DFT results

[r²SCAN with HSE06 band edges] 6H-RbMgF3, Ho dopant on a Mg site, 2a (0, 0, 0): number of unpaired electrons outside 4f shells in charge state +1 = 0.00, number of unpaired electrons outside 4f shells in charge state 0 = 1
[r²SCAN with HSE06 band edges] Dy3AgGeS7 (space group P6_3, No. 173), Zr dopant on a Dy site: number of unpaired electrons outside 4f shells in charge state +1 = 0.00, number of unpaired electrons outside 4f shells in charge state 0 = 1, number of unpaired electrons outside 4f shells in charge state -1 = 0.00, number of unpaired electrons outside 4f shells in charge state -3 = 0.00
[r²SCAN with HSE06 band edges] Ba6SrZr(BO3)6 (space group R-3, No. 148), Tb dopant on a Sr site (remark: further charges may be stable): number of unpaired electrons outside 4f shells in charge state +1 = 0.00, number of unpaired electrons outside 4f shells in charge state 0 = 1
[r²SCAN with HSE06 band edges] Zr(PO4)F (space group C2/c, No. 15), Pm dopant on a Zr site (remark: further charges may be stable): number of unpaired electrons outside 4f shells in charge state 0 = 1, number of unpaired electrons outside 4f shells in charge state -1 = 0.00
[r²SCAN+rVV10 with HSE06 band edges] TlDySe2 (space group R-3m), interstitial Dy: number of unpaired electrons outside 4f shells in charge state +3 = 0.00, number of unpaired electrons outside 4f shells in charge state +2 = 1, number of unpaired electrons outside 4f shells in charge state +1 = 0.00, number of unpaired electrons outside 4f shells in charge state 0 = 1, number of unpaired electrons outside 4f shells in charge state -1 = 0.00
[r²SCAN with HSE06 band edges] LiTiF5 (space group C2/c, No. 15), Pm dopant on a Li site (remark: further charges may be stable): number of unpaired electrons outside 4f shells in charge state +2 = 0.00, number of unpaired electrons outside 4f shells in charge state +1 = 1
[r²SCAN with HSE06 band edges] Mg2Pt3O8 (space group C2/m, No. 12), Dy dopant on a Pt site, site multiplicity 4, Wyckoff letter h, frac. coords 0 0.25 0.5 (remark: further charges may be stable): number of unpaired electrons outside 4f shells in charge state 0 = 1, number of unpaired electrons outside 4f shells in charge state -1 = 0.00
[r²SCAN with HSE06 band edges] CaB4S7 (space group Pmn2_1, No. 31), Er dopant on a Ca site: number of unpaired electrons outside 4f shells in charge state +1 = 0.00, number of unpaired electrons outside 4f shells in charge state -1 = 0.00, number of unpaired electrons outside 4f shells in charge state -2 = 1